DFT results

[r2SCAN+U] KScV3O5 (space group Pm): density = 4.58 g/cm³
[r2SCAN meta-GGA] OsP4 (space group C2/c): density = 6.50 g/cm³, energy above competing phases = 26 meV/atom, cohesive energy = 4.77 eV/atom [experimental value: OsP4 (r (CdP4 type), P21/c): density = 6.78 g/cm³ (298 K, X-ray density)]
[r2SCAN+rVV10] Tl₂MgSnS₄ (space group I-42m): density = 5.66 g/cm³, cohesive energy = 3.57 eV/atom
[r2SCAN meta-GGA] Pt(BF₄)F (space group P4/n): density = 5.53 g/cm³, energy above competing phases = 143 meV/atom, cohesive energy = 4.41 eV/atom